Computed values

crystal, case, theory, remark, result
otherwise H-saturated Si(110) surface, "band of the umbrella of SiH3 bonded to Si (one mode per cell) at the reacting site after the step Si2H6(g) → Si2H5* + H* (at two bonded surface atoms (bare Si and bare Si)), simulation cell of 1.3 nm²", rev-vdW-DF2, the product may have lower forms, harmonic vibrational frequency 839 cm-1
amorphous SiO₂ surface model (OH coverage = 4.1 nm⁻²), "band of the rock of CH3 bonded to N (mixed with the antisymmetric Si-O stretch of O bonded to two Si; the 3rd highest in wavenumber of 6 such; 6 modes per cell) at the reacting site after the step O-H* + SiMe2(NMe2)2 → O-SiMe(NMe2)2* + CH4, simulation cell of 1.5 nm²", r²SCAN+rVV10, "such values missed their lab check in r2SCAN+rVV10; one small patch, and a learned potential made the glass; the product may have lower forms", intensity-weighted harmonic frequency ΣI_iω_i/ΣI_i 1157 cm-1; harmonic frequency with H replaced by D 1003 cm-1
monoclinic hafnium oxide, "Sn–N defect pair (Sn_Hf–N_O), charge +4, at a 3-fold site of O, C1 symmetry, local vibrational mode: the 2nd highest of 2, an asymmetric O-N-O stretch", RPBE at r²SCAN's lattice, "its lab check passed, but had no case like this", harmonic frequency 871 cm-1
β-Si₃N₄(0001) with 6.0 NH₂/nm² and 6.0 NH/nm², "band of the Si-N stretch of NH2 bonded to Si (mixed with the motion of the slab's own bonds; one mode per cell) at the reacting site before the step N-H* + SiMe3Cl → N-SiMe3* + HCl, simulation cell of 1.5 nm²", DFT-PBEsol, such values missed their lab check in r2SCAN+rVV10, harmonic vibrational frequency 828 cm-1